Calculated properties

Compound, Symmetry, System, Method, Result
Y3IrIn5 intermetallic, "P-62m, #189", 193Ir Mössbauer spectrum, r2SCAN, Ir isomer shift relative to Ir metal 0.21 mm/s
Ca3Pd6Bi5, Immm, -, r2SCAN, plasma frequency ω_p 3.47 eV; root mean square (RMS) electron velocity on the Fermi surface 5.04 ×10⁵ m/s; resistivity–mean free path product (ρλ) 21.9 ×10⁻¹⁶ Ω m²; smallest principal plasma frequency 3.13 eV; maximum plasma energy ħω_p 3.87 eV; electrical resistivity times electron mean free path (ρ·λ) for transport along the best axis 17.3 ×10⁻¹⁶ Ω m²
Y7AsS5, Cmcm, -, r2SCAN, principal component of the electric field gradient at the arsenic site 9.83 ×10²¹ V/m²; asymmetry parameter η of the As EFG tensor 0.81; As quadrupolar coupling constant C_Q (absolute value) 74.0 MHz; highest-frequency As NQR line 40.8 MHz
AgTiSnS4 (silver titanium tin sulfide), "Imma, #74", -, r2SCAN, calculated bandgap energy 0.00 eV
Ni5GeO4(BO3)2, Pmc21, -, r²SCAN+U, 3d-projected electron count per Ni site in the occupied bands 8.2; occupied Ni 3d band centre relative to the VBM -3.68 eV; 4s-projected electron count per Ge site in the occupied bands 0.7; occupied Ge 4s band centre relative to the VBM -10.63 eV; 4p-projected electron count per Ge site in the occupied bands 1.0; occupied Ge 4p band centre relative to the VBM -7.70 eV
SrPtGe2, R-3m, -, r2SCAN, plasma frequency ω_p 4.67 eV; root mean square (RMS) electron velocity on the Fermi surface 7.76 ×10⁵ m/s; resistivity–mean free path product (ρλ) 18.0 ×10⁻¹⁶ Ω m²; smallest principal plasma frequency 3.50 eV; maximum plasma energy ħω_p 5.16 eV; electrical resistivity times electron mean free path (ρ·λ) for transport along the best axis 14.8 ×10⁻¹⁶ Ω m²
Na4Sr2GeP4, Cc, -, r²SCAN+rVV10, heat of formation -0.77 eV/atom
WRh2Cu intermetallic, "Pmmn, #59", -, r2SCAN, density of states at the Fermi level with spin-orbit coupling 0.42 per eV per atom; cohesive energy per atom with spin-orbit coupling (SOC) 5.65 eV/atom